[r2SCAN] MoRu2Ni (P4/mmm): density = 11.20 g/cm³, average nearest-neighbor distance = 2.637 Å, lattice parameter a = 3.807 Å, cell parameter along the c axis = 3.650 Å, average distance from the Mo site to its 12 nearest neighbors = 2.655 Å
[HSE06] RhAs (P63/mmc) (remark: without LO-TO splitting): ω_max(Γ) = 225 cm⁻¹
[HSE06] VSe (P63/mmc), -1% [0001] uniaxial strain (remark: not the ground state): maximum atom-resolved spin moment = 2.736 Bohr magnetons, strain energy = 0.756 meV/atom, uniaxial normal stress (compression negative) = -1.249 GPa
[r2SCAN] WB2 (R-3m): density of electronic states g(E) within roughly 0.2 eV on either side of the Fermi level = 0.287 states/eV per atom